{"formula": "NbTi7RhLa7Sb8O48", "sg": "P3, #143", "xc": "DFT (r2SCAN)", "shear modulus [GPa]": 33, "Young's modulus [GPa]": 90}
{"formula": "TiBe5N4", "sg": "Pnnm, #58", "xc": "DFT (r2SCAN)", "shear modulus [GPa]": 188, "Young's modulus [GPa]": 443}
{"formula": "Cu2Sc6O", "sg": "P21/c, #14", "xc": "r²SCAN+rVV10", "shear modulus [GPa]": 50, "Young's modulus [GPa]": 127}
{"formula": "Zn8GaGe7N16", "sg": "P1", "xc": "DFT (r2SCAN)", "shear modulus [GPa]": 91, "Young's modulus [GPa]": 234}
{"formula": "HfY3N4", "sg": "Cmmm, #65", "xc": "DFT (r2SCAN)", "shear modulus [GPa]": 147, "Young's modulus [GPa]": 353}
{"formula": "Al6AuLa", "sg": "P4/mmm, #123", "xc": "DFT (r2SCAN)", "shear modulus [GPa]": 45, "Young's modulus [GPa]": 115}
{"formula": "Ti3Y2Rb2O10", "sg": "P21/c, #14", "xc": "DFT (r2SCAN)", "shear modulus [GPa]": 50, "Young's modulus [GPa]": 128}
{"formula": "Si3SbAs2", "sg": "C2/m", "xc": "r²SCAN+D4", "shear modulus [GPa]": 20, "Young's modulus [GPa]": 48}
{"formula": "AlNi3Fe2", "sg": "P4/mmm, #123", "xc": "DFT (r2SCAN)", "shear modulus [GPa]": 88, "Young's modulus [GPa]": 227}
{"formula": "NiTaBaSe3", "sg": "Cmcm, #63", "xc": "r²SCAN+rVV10", "shear modulus [GPa]": 38, "Young's modulus [GPa]": 97}
{"formula": "ScZr3C4", "sg": "Pm-3m", "xc": "DFT (r2SCAN)", "shear modulus [GPa]": 146, "Young's modulus [GPa]": 357}
{"formula": "Sr3Ge2", "sg": "P4/mbm", "xc": "DFT (r2SCAN)", "shear modulus [GPa]": 16, "Young's modulus [GPa]": 42}